{"formula": "rhombohedral cesium europium sulfide CsEuS2", "sg": "R-3m", "case": "(11-20) slab, 4.1 Å thick layer", "xc": "SCAN+rVV10", "remark": "doubtful: it includes the strain energy of another functional's geometry", "surface energy [J/m²]": 0.5}
{"formula": "Mg3Hg2Se5", "sg": "I-4m2", "case": "(100) surface, 8.5 Å film", "xc": "HSE06", "surface energy [J/m²]": 0.3}
{"formula": "tetragonal Ta-Rh-Pt compound Ta5Rh4Pt", "sg": "P4/mmm", "case": "(101) slab, 11.2 Å thick layer", "xc": "HSE06", "remark": "doubtful: it includes the strain energy of another functional's geometry", "surface energy [J/m²]": 2.8}
{"formula": "monoclinic Sr-Pd-Cu compound Sr3PdCu", "sg": "P2_1/m", "case": "(100) slab, 14.1 Å thick layer", "xc": "r²SCAN", "surface energy [J/m²]": 0.5}